Calculated properties

| Formula | System | Method | Zero-point correction to the reaction energy (from the separated reactants to the separated products) [eV] |
|---|---|---|---|
| F-covered Si(001)-2×1 | reaction H(g) + F* → HF(g) (abstraction by a radical) at a surface Si atom, 2.36 nm² cell | r2SCAN+rVV10 | 0.18 |